Computed values

[DFT (PBEsol)] Sn2HfS5Se, sheet: EA = 5.57 eV
[PBE+D3(BJ)] BiSb3Se3Te3, sheet, uniaxial strain εyy = +1%, y in-plane and ⊥ shortest lattice vector (remark: doubtful): EA = 4.80 eV
[HSE06 hybrid DFT] Bi2OSe2, sheet: EA = 4.16 eV
[DFT (PBE)] MgSnO2, sheet, biaxial strain ε∥ = -1%: EA = 2.86 eV
[PBE+D3(BJ)] GaAlIn2Se2Te2, sheet (remark: doubtful): EA = 4.38 eV
[r2SCAN meta-GGA] Ge2Sc2S5, sheet: EA = 5.01 eV
[PBE0@PBE] CaHBr, sheet: EA = 1.51 eV
[DFT-LDA] ReVS2Se2, sheet, constrained to the MoReS2Se2 lattice (remark: doubtful): EA = 4.66 eV